First-principles data

* Bi₁₀O₁₂(SeO₄)₃ (C2): r²SCAN high-frequency relative permittivity 4.75, ionic dielectric constant ε_ion 25.4, refractive index (RI) 2.18, optical birefringence 0.109, optical reflectivity at photon energies below Eg 0.138, electronic polarizability αe 76.0 Å³ per formula unit
* barium indium oxide (I-42m): HSE06 high-frequency relative permittivity 3.86, refractive index (RI) 1.96, optical birefringence 0.027, optical reflectivity at photon energies below Eg 0.106, electronic polarizability αe 18.2 Å³ per formula unit